Simulation summary

According to DFT (PBEsol), a neutral nitrogen vacancy defect (site 1 of 6) in Al5InN6 in P3m1 (supercell of 48 atoms) (remark: doubtful) has a net spin magnetization integrated over the cell of 0.491 μ_B and a largest on-site spin moment of 0.019 μ_B. According to DFT (PBEsol), a tin atom occupying a chromium lattice site in Cr2Si2O7 in C2/m (1 out of 6) (remark: not the ground state) has a net spin magnetization integrated over the cell of 14 μ_B and a largest on-site spin moment of 2.517 μ_B. According to r2SCAN meta-GGA, a neutral lithium vacancy defect (3-fold site) in CoMgLi2F6 in R3 (supercell of 40 atoms) has a net spin magnetization integrated over the cell of 13 μ_B and a largest on-site spin moment of 2.877 μ_B. At the N12 level, a magnesium atom occupying a tin lattice site in SnCa2O4 in Pbam (1 out of 4) shows a net spin magnetization integrated over the cell of 1.999 μ_B and a largest on-site spin moment of 0.353 μ_B. At the DFT (PBEsol) level, a germanium atom occupying an aluminum lattice site (site 2 of 3) in Al3In3N5P in Cm (1 out of 9) (remark: doubtful) shows a net spin magnetization integrated over the cell of 0.333 μ_B and a largest on-site spin moment of 0.097 μ_B. At the r2SCAN+D3(BJ) level, a neutral tin vacancy defect (site 2 of 2) in Sn4ZrSe10 in P-3m1 (supercell of 45 atoms) (remark: doubtful: the cell's symmetry or starting geometry may have kept it from a lower structure) shows a net spin magnetization integrated over the cell of 0.222 μ_B and a largest on-site spin moment of 0.064 μ_B. At the r2SCAN meta-GGA level, a rhodium atom occupying a tin lattice site in SnS2 in I4_1/amd (1 out of 8) (remark: doubtful) shows a net spin magnetization integrated over the cell of 0.240 μ_B and a largest on-site spin moment of 0.020 μ_B. According to SOGGA11, a sulfur atom occupying a chlorine lattice site (site 3 of 3) in ReCl3 in R-3m (1 out of 18) has a net spin magnetization integrated over the cell of 1 μ_B and a largest on-site spin moment of 0.274 μ_B.